Calculated properties

formula	space group	theory	result
Nb-Mo-Ru compound NbMoRu	P4/nmm, #129	r2SCAN	ε1 at 633 nm -0.32; absorptive part ε2 of the complex permittivity for 633 nm light 47
C3H12BiCl3N6S3	Cc	r²SCAN+rVV10	occupation n_6s per Bi atom 2.0; band center ε_6s − E_VBM of occupied Bi states -9.24 eV; occupation n_6p per Bi atom 1.7; band center ε_6p − E_VBM of occupied Bi states -3.21 eV; occupation n_2p per C atom 1.9; band center ε_2p − E_VBM of occupied C states -6.15 eV
Mo-Pd-Cu compound MoPd6Cu	P4/mmm, #123	r2SCAN	N(EF) 0.64 per eV per atom
Pd5In2Sn	I4/mmm	r2SCAN	energy width ΔE of the hyperbolic window 0.00 eV; mean ε2 over 800–2500 nm (interband only, no Drude term) 24
scandium ruthenium carbide ScRu3C	Pm-3m, #221	r2SCAN	zz component of the Sc electric-field-gradient tensor in its principal axis system 0.00 ×10²¹ V/m²; zz component of the Ru electric-field-gradient tensor in its principal axis system -7.55 ×10²¹ V/m²; Ru-site field-gradient asymmetry parameter 0.00; magnitude of e²qQ/h at the Ru site 84.0 MHz; highest ν_NQR(Ru) 25.2 MHz; zz component of the C electric-field-gradient tensor in its principal axis system 0.00 ×10²¹ V/m²
lanthanum zinc arsenide LaZnAs2	P4/nmm, #129	r2SCAN	calculated band gap 0.00 eV
α-CaZn2(PO4)2	-	r2SCAN	shear modulus 31.9 GPa; Young's modulus of elasticity 82.7 GPa; Poisson ratio 0.30; D_calc 3.64 g/cm3; K 65.9 GPa; universal anisotropic index 0.63
Zr2As5	Cmcm	r²SCAN+rVV10	interband ε2 at 3 eV 15; interband ε2 at 5 eV 12